DFT results

orthorhombic TiRhCu (Cmcm) by rMS-RPBEl => near-Fermi-level density of states (DOS, window half-width ≈ 0.4 eV) 0.694 states/eV per atom
orthorhombic Au₂GaSn₂ (Cmc2₁), substitutional indium on the gallium site, 1 of 6 replaced by BEEF-vdW => near-Fermi-level density of states (DOS, window half-width ≈ 0.4 eV) 0.299 states/eV per atom
bcc Au by PBEsol (remark: doubtful) => near-Fermi-level density of states (DOS, window half-width ≈ 0.4 eV) 0.286 states/eV per atom
hexagonal AuCu₆In (P6̄m2), neutral copper-site vacancy (site 1 of 2), vs. pure elements, 24 atoms/cell by PET-MAD-S 1.6 (machine-learned potential) => defect formation enthalpy ΔHf 0.6 eV
tetragonal Nb₁₄VPt (P4/mmm) by LDA => near-Fermi-level density of states (DOS, window half-width ≈ 0.4 eV) 1.085 states/eV per atom
tetragonal Y₃Si₂ (P4/mbm), neutral silicon-site vacancy, supercell of 30 atoms, under yttrium-rich conditions by r2SCAN => defect formation enthalpy ΔHf 0.6 eV
orthorhombic La₂AgCu (Pmn2₁), (010)-oriented surface, film thickness 15.0 Å by r2SCAN => near-Fermi-level density of states (DOS, window half-width ≈ 0.2 eV) 0.850 states/eV per atom
Pt5AgSi (P4/mmm) by r2SCAN => unit-cell parameter a 3.924 Å, unit-cell parameter c 7.105 Å
monoclinic Na₂BiSbO₄ (C2), substitutional fluorine on the oxygen site (3-fold site), 1 of 16 replaced by PBEsol => substitutional energy -0.6 eV
monoclinic Fe₈Pt₂NiPd (C2/m) by PET-OMat-S (machine-learned potential) => bulk modulus B0 155 GPa
Ru5Ni3 (C2/m) by PBEsol => near-Fermi-level density of states (DOS, window half-width ≈ 0.4 eV) 1.277 states/eV per atom
triclinic Sn₈Se₇S (P1) by PET-OMAD-S (machine-learned potential) (remark: doubtful: it includes the strain energy of another functional's geometry) => ΔEf -0.4 eV/atom
tetragonal YRh₃P (I4mm), neutral yttrium-site vacancy, vs. pure elements, 25 atoms/cell by GAM (remark: doubtful: it includes the strain energy of another functional's geometry) => defect formation enthalpy ΔHf 3.8 eV
trigonal Li₂TeCl₆ (P3̄1m), 2D form, 1-layer-thick film by rVV10 => average electron effective mass 1.01 m₀
Sc3S2 (R-3m), (11-20) surface, 7.1 Å film by optB86b-vdW (remark: doubtful: it includes the strain energy of another functional's geometry) => γ_surf 1.3 J/m²
Ge2Si2C (Cm), (010) surface, 3.6 Å film by PBEsol => electron affinity (EA) 4.2 eV
Si₂Te₃, neutral silicon antisite on the tellurium site in a sheet, supercell of 30 atoms, under silicon-rich conditions by PET-OMat-S (machine-learned potential) => defect formation enthalpy ΔHf 1.4 eV
BaLa2S4 (I-42d), K substituting for Ba, 1 in 4 by HSE06 => computed largest eigenvalue gap in the neighborhood of the Fermi level 2.806 eV, computed energy gap between occupied and unoccupied states 0.000 eV, largest on-site spin moment 0.118 Bohr magnetons
rhombohedral Hf₃Ti₃VN₇ (R3m) by PET-OMat-S (machine-learned potential) => bulk modulus B0 255 GPa
tetragonal Sc₂CuGa₂ (P4/mbm), (100)-oriented surface, film thickness 12.9 Å by HSE12s (remark: doubtful: it includes the strain energy of another functional's geometry) => γ_surf 1.6 J/m²
orthorhombic InGaAs₂ (Pmc2₁) by HSE06 => computed largest eigenvalue gap in the neighborhood of the Fermi level 0.687 eV, computed energy gap between occupied and unoccupied states 0.687 eV; vs measured: Ga0.5In0.5As (alloy, F-43m): band gap 0.72 eV (polycrystal, 300 K, direct, n = 5e16 to 2.5e18 cm-3, photoconductivity)
PtPd2Ag3 (P-3m1), neutral Ag-on-Pt antisite, 36-atom cell by r2SCAN-L => near-Fermi-level density of states (DOS, window half-width ≈ 0.4 eV) 0.585 states/eV per atom
trigonal V₂CS₂ (P3̄m1), 2D form, 1-layer-thick film by rMS-RPBEl (remark: doubtful: it includes the strain energy of another functional's geometry) => ΔEf -0.7 eV/atom
4Hb-TaSe2 (P63/mmc), V substituting for Ta (site 2 of 2), 25% V by SCAN+rVV10 => near-Fermi-level density of states (DOS, window half-width ≈ 0.4 eV) 0.455 states/eV per atom, largest on-site spin moment 1.297 Bohr magnetons